* pristine W(110), diethyl disulfide adsorbed, 1.13 nm² cell: r²SCAN+rVV10 (remark: a lower, reacted state exists) shortest adsorbate–surface S–W distance (S of the adsorbate, W of the surface) 2.39 Å, adsorption-induced strain of the molecule's most stretched S–S bond 14 %, net Bader charge of the adsorbed molecule -0.54 e